DFT-LDA predicts that TaNbN₂ (tantalum niobium nitride) (Ama2, no. 40) (remark: doubtful: it includes the strain energy of another functional's geometry) has a total energy with respect to the P-6m2 configuration with 25% unlike-atom pairs of -0.118 meV per atom.